{"formula": "SnSi3", "sg": "Pmmn", "case": "(1 0 0) slab, 12.1 Å film, hydrogen-capped", "xc": "LDA", "VBM depth below vacuum [eV]": 4.77}
{"formula": "MgCuAs", "sg": "P3m1", "case": "(11-20) slab, 4.1 Å film", "xc": "r2SCAN+D3(BJ)", "VBM depth below vacuum [eV]": 4.77}
{"formula": "AgInGeO4", "sg": "I-4", "case": "(1 0 0) slab, 8.1 Å film", "xc": "LDA", "VBM depth below vacuum [eV]": 7.20}
{"formula": "β-As2Te3", "sg": "R-3m", "case": "sheet, 1 layer", "xc": "LDA", "VBM depth below vacuum [eV]": 5.01}